Computed values

gaseous Cu(acac)(py), name: (acetylacetonato)(pyridine)copper by B2GP-PLYP-D3(BJ)//ωB97X-D3(BJ) (remark: not checked against measurements) -> adiabatic electron affinity 0.29 eV, vertical detachment energy (VDE) of the anion 0.43 eV